{"formula": "trigonal Mn₂Be₄C₃", "sg": "P-3m1", "xc": "r2SCAN+rVV10", "D_calc [g/cm³]": 4.04, "energy relative to competing phases [meV per atom]": 103, "atomisation energy per atom [eV atom⁻¹]": 5.20, "Fermi-level density of states [per eV per atom]": 0.18}
{"formula": "Cu2CoO4", "sg": "Fd-3m", "xc": "DFT-r2SCAN", "D_calc [g/cm³]": 6.00, "energy relative to competing phases [meV per atom]": 77, "atomisation energy per atom [eV atom⁻¹]": 4.26, "Fermi-level density of states [per eV per atom]": 0.38}
{"formula": "orthorhombic MnRhGe", "sg": "Pnma", "xc": "DFT-r2SCAN", "D_calc [g/cm³]": 8.57, "energy relative to competing phases [meV per atom]": 23, "atomisation energy per atom [eV atom⁻¹]": 4.69, "Fermi-level density of states [per eV per atom]": 0.26}
{"formula": "orthorhombic K₂Sr(O₂)₂", "sg": "Ibam", "xc": "DFT-r2SCAN", "D_calc [g/cm³]": 3.26, "energy relative to competing phases [meV per atom]": 18, "atomisation energy per atom [eV atom⁻¹]": 3.70}
{"formula": "tetragonal Li₂Mn₃Te₄", "sg": "I-42m", "xc": "r2SCAN+rVV10", "D_calc [g/cm³]": 4.46, "energy relative to competing phases [meV per atom]": 15, "atomisation energy per atom [eV atom⁻¹]": 3.38}
{"formula": "trigonal Ba₂NiF₆", "sg": "P-3m1", "xc": "DFT-PBE", "D_calc [g/cm³]": 5.55, "energy relative to competing phases [meV per atom]": 32, "atomisation energy per atom [eV atom⁻¹]": 4.86}
{"formula": "cubic LaPdBi", "sg": "F-43m", "xc": "DFT-r2SCAN", "D_calc [g/cm³]": 9.09, "energy relative to competing phases [meV per atom]": -95, "atomisation energy per atom [eV atom⁻¹]": 4.54}
{"formula": "rhombohedral LaGa₂Si₂", "sg": "R-3m", "xc": "DFT-r2SCAN", "D_calc [g/cm³]": 5.00, "energy relative to competing phases [meV per atom]": 116, "atomisation energy per atom [eV atom⁻¹]": 4.18, "Fermi-level density of states [per eV per atom]": 0.23}